formula	space group	case	functional	remark	result
baddeleyite (ZrO2)	-	chromium-for-zirconium substitution, M_tot = 2 μ_B at q = 0, M_tot = 3 μ_B at q = -1	DD-r²SCAN	the host also self-traps holes; such values missed their lab check	Eem^vert (h⁺ capture, initial q = -1) 0.56 eV; vertical hole photoionization energy of the defect in charge state 0 3.01 eV
monoclinic HfO2	-	osmium-for-hafnium substitution, M_tot = 1 μ_B at q = +3, M_tot = 2 μ_B at q = +2	r²SCAN	such energies were too low in their lab check	photon energy of vertical emission on electron capture at charge +3, if radiative 3.83 eV
4H-SiC	-	oxygen-for-carbon substitution, at the k site of the C sublattice, magnetization 1 μB (charge state +1) and 0 μB (charge state 0), metastable geometry in charge state +1	HISS	such values missed their lab check	photon energy of vertical emission on electron capture at charge +1, if radiative 0.41 eV; vertical photoionization energy for electron emission from charge state 0 2.67 eV; Eem^vert (h⁺ capture, initial q = 0) 1.01 eV; vertical hole photoionization energy of the defect in charge state +1 3.27 eV
beta-Si3N4	-	nitrogen vacancy, N site with Si coordination number 3 and average bond distance 1.74 Å, supercell moment 1 μB for charge 0, 0 μB for charge -1, metastable atomic arrangement for charge 0	DD-r²SCAN	such values missed their lab check	photon energy of vertical emission on electron capture at charge 0, if radiative 2.19 eV; vertical photoionization energy for electron emission from charge state -1 4.35 eV; Eem^vert (h⁺ capture, initial q = -1) 2.60 eV; vertical hole photoionization energy of the defect in charge state 0 4.76 eV
wurtzite ZnO	P63mc	Ag on Zn's site, net spin 2 μB at charge +1 and 1 μB at charge 0	HSE	such energies were too low in their lab check	photon energy of vertical emission on electron capture at charge +1, if radiative 1.67 eV; vertical hole photoionization energy of the defect in charge state +1 0.88 eV
ordered Hf0.5Zr0.5O2	Pc	zirconium vacancy, total spin moment of 1 μB in the -3 charge state and 0 μB in the -4 charge state, with a metastable structure in the -4 charge state	HISS	one charge is never the lowest (negative U); such values missed their lab check	photon energy of vertical emission on electron capture at charge -3, if radiative 2.26 eV; vertical photoionization energy for electron emission from charge state -4 5.76 eV
InGaZnO4	P2/m	zinc-on-indium antisite defect, cations ordered, In site, first shell of 6 O with mean distance 2.19 Å, m_tot = 1 μB at q = 0 and 0 μB at q = -1, metastable (not lowest-energy) state at q = -1	r²SCAN	such energies were too low in their lab check	photon energy of vertical emission on electron capture at charge 0, if radiative 1.13 eV; vertical hole photoionization energy of the defect in charge state 0 0.66 eV
beta-Ga2O3	-	nitrogen-for-oxygen substitution, O site with Ga coordination number 3 and average bond distance 1.91 Å, supercell moment 1 μB for charge +2, 0 μB for charge +1, metastable atomic arrangement for charge +1	HSE	the host also self-traps holes; such energies were too low in their lab check	Eem^vert (h⁺ capture, initial q = +1) 0.26 eV; vertical hole photoionization energy of the defect in charge state +2 3.74 eV
GaN	-	strontium-for-gallium substitution, M_tot = 1 μ_B at q = 0, M_tot = 0 μ_B at q = -1	HISS	such values missed their lab check	photon energy of vertical emission on electron capture at charge 0, if radiative 2.17 eV; vertical photoionization energy for electron emission from charge state -1 3.64 eV; Eem^vert (h⁺ capture, initial q = -1) 0.41 eV; vertical hole photoionization energy of the defect in charge state 0 1.89 eV
alpha-Al2O3	-	selenium-for-oxygen substitution, M_tot = 0 μ_B at q = +2, M_tot = 1 μ_B at q = +1	r²SCAN	one charge is never the lowest (negative U); a lower electronic state was found; such energies were too low in their lab check	photon energy of vertical emission on electron capture at charge +2, if radiative 3.13 eV; vertical hole photoionization energy of the defect in charge state +2 4.02 eV
diamond cubic Si	Fd-3m	vanadium (V, which isn't a vacancy) on Si's site, net spin 1 μB at charge 0 and 2 μB at charge -1	HISS	the spin is unsure; such values missed their lab check	photon energy of vertical emission on electron capture at charge 0, if radiative 1.06 eV; vertical photoionization energy for electron emission from charge state -1 1.14 eV; Eem^vert (h⁺ capture, initial q = -1) 0.28 eV; vertical hole photoionization energy of the defect in charge state 0 0.36 eV
c-In2O3	-	lithium-for-indium substitution, on In bonded to 6 O at 2.19 Å on average, magnetization 1 μB per cell at charge -1 and 0 μB per cell at charge -2	HISS	one charge is never the lowest (negative U); the host also self-traps holes; such values missed their lab check	Eem^vert (h⁺ capture, initial q = -2) 0.63 eV; vertical hole photoionization energy of the defect in charge state -1 3.23 eV
alpha-quartz SiO2	-	palladium-for-silicon substitution, total spin moment of 2 μB in the 0 charge state and 1 μB in the -1 charge state, with a metastable structure in the 0 charge state	HISS	a lower state was found; such values missed their lab check	photon energy of vertical emission on electron capture at charge 0, if radiative 4.80 eV; vertical photoionization energy for electron emission from charge state -1 6.96 eV; Eem^vert (h⁺ capture, initial q = -1) 2.02 eV; vertical hole photoionization energy of the defect in charge state 0 4.17 eV
zinc-blende GaAs	F-43m	interstitial Ir, net spin 1 μB at charge +2 and 2 μB at charge +1	HSE	the spin is unsure; such energies were too low in their lab check	photon energy of vertical emission on electron capture at charge +2, if radiative 1.08 eV; vertical photoionization energy for electron emission from charge state +1 1.30 eV; Eem^vert (h⁺ capture, initial q = +1) 0.05 eV; vertical hole photoionization energy of the defect in charge state +2 0.27 eV